DFT results

Crystal	Symmetry	Functional	Result	expt.
Cs2Cu2HfSe4	#21	HSE	calculated energy gap 2.7 eV	-
rhombohedral perovskite mercury titanate	#167	r²SCAN	mass density 8.62 g/cc; formation energy with respect to competing phases 73 meV/atom; energy of cohesion 4.82 eV atom⁻¹	-
LaSnI5	Cmcm	r2SCAN+rVV10	m*_DOS,e 0.74 m0; minimum directional electron effective mass 0.19 m0; energy separation to the next conduction band at the CBM 0.55 eV; m*_DOS,h 0.79 m0; mh* along the lightest direction 0.30 m0; maximum eigenvalue of the hole effective-mass tensor 7.82 m0	-
antimony(III) oxide	#11	HSE06+D3	E_form -1.3 eV atom⁻¹	Sb2O3 (phase not stated): formation enthalpy = -708.8 kJ/mol (298 K)